First-principles data

Task: estimate the DFT-r2SCAN result for C in bcc W (at the Σ3 (110) twist GB) (1.17 solute atoms per nm²) (remark: this method missed its lab check).
Answer: segregation energy from its most stable site in bulk W (negative if bound) (most stable site) -1.61 eV